Computed values

When the gas-phase ion-pair formation e⁻ + BH(OMe)2 → B(OMe)2⁺ + H⁻ + e⁻ is calculated with PBE0-D3(BJ)//ωB97X-D3(BJ) (remark: not checked against measurements), the 0 K thermochemical limit for the reaction is 9.89 eV.